Simulation summary

Compound	Symmetry	System	expt.	Method	Result
zirconium trisulphide	P21/m	+2% [100] uniaxial strain	unstrained ZrS3 (ZrSe3 type, P21/m): smallest direct gap 2.57 eV (single crystal, E perpendicular to b, optical absorption)	r²SCAN	calculated direct band gap 1.496 eV
ferroelectric LN	R3c	under biaxial strain of +0.5% in the (11-20) plane	unstrained LiNbO3 (R3c): smallest direct gap 4.3 eV (single crystal, 298 K, direct transition)	HSE06	calculated direct band gap 5.135 eV; strain energy E_s 0.405 meV atom⁻¹; mean in-plane stress (negative in compression) 1.234 GPa
MgZn5O6	P-3m1	uniaxially strained by +1% along [0001], zero transverse strain	-	B3LYP	calculated direct band gap 3.453 eV
AlB2P2As	I-4m2	under biaxial strain of +1% in the (001) plane	-	evGW0@r2SCAN	calculated direct band gap 1.654 eV